| Compound | Space group | Theory | Heat of formation [eV atom⁻¹] |
|---|---|---|---|
| HgZn2Te3 | #9 | r2SCAN+rVV10 | -0.41 |
| RbZnAuS2 | #66 | r²SCAN | -0.91 |
| CdFeO4 | #13 | r²SCAN | -0.97 |
| La3InSe6 | #36 | r2SCAN+rVV10 | -1.93 |
| Y3S4 | #65 | r²SCAN | -2.38 |
| NbCuSi | #129 | r²SCAN | -0.53 |
| Ca2Si3O8 | C2/m | r2SCAN+rVV10 | -3.12 |
| ilmenite-type TiSnO3 | #148 | r2SCAN+rVV10 | -2.59 |
| Cr8Ru | #139 | r²SCAN | 0.05 |
| La4Sb3S | #166 | r2SCAN+rVV10 | -1.73 |
| BaPdSi3 | I4mm | r²SCAN | -0.49 |
| TbCu6Al6 | #71 | r²SCAN | -0.39 |
| Ba5Ga5Bi | P-6m2 | r²SCAN | -0.67 |
| SrIr4B4 | #86 | r²SCAN | -0.53 |
| Hf3Se2 | #139 | vdW-DF-cx | -0.97 |
| CrFe3B2 | #42 | revTPSS | -0.34 |
| MnZr2Se4 | #12 | r²SCAN | -1.39 |
| TbCoB | #129 | r²SCAN | -0.47 |
| La4IrHg | #216 | r²SCAN | -0.58 |
| Fe4Co8Ga3Ge | #166 | r²SCAN | -0.25 |
| thiospinel MnSc2S4 | - | r²SCAN | -1.91 |
| Sr2BiScO6 | P21/c | r²SCAN | -2.68 |
| yttrium chromite (YCrO3) | #62 | r²SCAN | -3.21 |
| In4Se3 | Pnnm | r²SCAN | -0.57 |